Calculated properties

m-phase Hf<sub>0.25</sub>Zr<sub>0.75</sub>O<sub>2</sub> (P21/c) with a titanium content of 3.12% of all cations, σ = 0, single SQS configuration, Zr<sub>24</sub>Hf<sub>7</sub>TiO<sub>64</sub> / r²SCAN+rVV10 / Bader charge of Ti (average): 2.35 e / Bader charge of Zr (average): 2.68 e / Bader charge of Hf (average): 2.72 e / Bader charge of O (average): -1.34 e